Computed values

We ran PBEsol on a neutral N vacancy in alpha-LiH2N (space group I-4) (32-atom cell, from the pure elements) and found that its E_form is 3.2 eV. When a neutral vacant Pt site (VPt) in MnPtSb (space group F-43m, cubic) (24-atom supercell, referenced to the pure elements) is calculated with SevenNet-0 (machine-learned potential), the E_form is 1.5 eV. We ran PBE on neutral interstitial Sb (Sb(i)) in CuPt-ordered Ga2AsSb (space group R3m, rhombohedral) (28-atom supercell, referenced to the pure elements) (remark: doubtful: it includes the strain energy of another functional's geometry) and found that its E_form is 3.7 eV. We ran PET-OMat-S (machine-learned potential) on a neutral N vacancy (site 3 of 4) in Al5InN6 (space group P2/m) (24-atom cell, from the pure elements) and found that its E_form is 3.3 eV.